DFT results

titanium nickel antimonide (Ti₅NiSb₃) [#193], dilute-limit In incorporation by DFT-r2SCAN (remark: it replaces Ni; with a chemical potential of -0.71 eV for the replaced atom) => dissolution energy from the elemental solute 0.03 eV
epsilon-iron monosilicide [#198], dilute boron atom occupying a silicon lattice site (B_{Si}) by DFT-r2SCAN (remark: with a chemical potential of -0.4 eV for the replaced atom) => dissolution energy from the elemental solute 0.87 eV
dysprosium iron carbide (DyFeC₂) [#38], dilute-limit Cr incorporation by DFT-r2SCAN (remark: it replaces Fe; with a chemical potential of 0.0 eV for the replaced atom) => dissolution energy from the elemental solute 0.11 eV
Cr3Si-type Mo₃Al, dilute-limit Se incorporation by DFT-r2SCAN (remark: it replaces Al; with a chemical potential of -1.03 eV for the replaced atom) => dissolution energy from the elemental solute 0.81 eV
distrontium rhodate (Sr₂RhO₄) [#139], dilute-limit Al incorporation by DFT-r2SCAN (remark: it replaces Rh; with a chemical potential of -1.28 eV for the replaced atom) => dissolution energy from the elemental solute -7.33 eV
cobalt nickel silicide (Co₇NiSi₁₆) [#225], dilute-limit P incorporation by DFT-r2SCAN (remark: it replaces Si; with a chemical potential of -0.25 eV for the replaced atom) => dissolution energy from the elemental solute -0.22 eV
SrMo6S8 [R-3], dilute Au solute by DFT-r2SCAN (remark: it replaces S; with a chemical potential of -1.55 eV for the replaced atom) => dissolution energy from the elemental solute 0.99 eV
In4SbAs3 [P-43m], dilute Pd solute by r2SCAN+rVV10 (remark: it replaces As; with a chemical potential of -0.72 eV for the replaced atom) => dissolution energy from the elemental solute 1.00 eV
intermetallic CaMnBi₂ [#129], dilute-limit Pd incorporation by r2SCAN+rVV10 (remark: it replaces Mn; with a chemical potential of -0.15 eV for the replaced atom) => dissolution energy from the elemental solute -0.26 eV
luberoite (Pt₅Se₄), dilute-limit Al incorporation by DFT-r2SCAN (remark: it replaces Pt; with a chemical potential of -0.21 eV for the replaced atom) => dissolution energy from the elemental solute -1.08 eV
hafnium cobalt silicide (HfCoSi) [#62], dilute-limit P incorporation by DFT-r2SCAN (remark: it replaces Si; with a chemical potential of -1.59 eV for the replaced atom) => dissolution energy from the elemental solute -2.43 eV
ruthenium diboride (RuB₂) [#59], dilute-limit Cu incorporation by DFT-r2SCAN (remark: it replaces Ru; with a chemical potential of -0.94 eV for the replaced atom) => dissolution energy from the elemental solute 1.85 eV
LaAsS [Pnma], dilute Cr solute by DFT-r2SCAN (remark: it replaces As; with a chemical potential of -0.42 eV for the replaced atom) => dissolution energy from the elemental solute 1.26 eV
tetragonal yttrium dicarbide, dilute oxygen atom occupying a carbon lattice site (O_{C}) by DFT-r2SCAN (remark: with a chemical potential of 0.0 eV for the replaced atom) => dissolution energy from the elemental solute -2.39 eV
ε-HfH2 [I4/mmm], dilute Cu solute by DFT-r2SCAN (remark: it replaces Hf; with a chemical potential of -0.38 eV for the replaced atom) => dissolution energy from the elemental solute 2.16 eV
α-titanium, dilute-limit Sb incorporation by DFT-r2SCAN (remark: it replaces Ti) => dissolution energy from the elemental solute -1.35 eV, solution energy referenced to the solute chemical potential at saturation 0.42 eV, misfit volume ΔV 2.5 Å³ per solute atom, binding energy E_b of the most strongly bound adjacent solute–vacancy pair 0.31 eV
L12 Ni3Pt [Pm-3m], dilute Ru solute by DFT-r2SCAN (remark: it replaces Pt; with a chemical potential of -0.36 eV for the replaced atom) => dissolution energy from the elemental solute 0.43 eV
L10 iron platinum, dilute-limit V incorporation by DFT-r2SCAN (remark: it replaces Fe; with a chemical potential of -0.43 eV for the replaced atom) => dissolution energy from the elemental solute -1.39 eV
B2 ruthenium monoaluminide, dilute-limit Ga incorporation by DFT-r2SCAN (remark: it replaces Al; with a chemical potential of -1.42 eV for the replaced atom) => dissolution energy from the elemental solute -0.70 eV
hexagonal pentavanadium trisilicide, dilute-limit Ga incorporation by DFT-r2SCAN (remark: it replaces Si; with a chemical potential of -0.92 eV for the replaced atom) => dissolution energy from the elemental solute 0.10 eV
theta-TaN [P-6m2], dilute Ti solute on Ta's site by DFT-r2SCAN (remark: with a chemical potential of -1.59 eV for the replaced atom) => dissolution energy from the elemental solute -2.22 eV
dicobalt boride (Co₂B) [#140], dilute-limit Au incorporation by DFT-r2SCAN (remark: it replaces Co; with a chemical potential of 0.0 eV for the replaced atom) => dissolution energy from the elemental solute 2.39 eV
intermetallic Yb₃Pd [#62], dilute-limit Sn incorporation by DFT-r2SCAN (remark: it replaces Pd; with a chemical potential of -2.06 eV for the replaced atom) => dissolution energy from the elemental solute -1.32 eV
CuAu-I-type MnPd, dilute-limit Ba incorporation by DFT-r2SCAN (remark: it replaces Mn; with a chemical potential of -0.74 eV for the replaced atom) => dissolution energy from the elemental solute 2.90 eV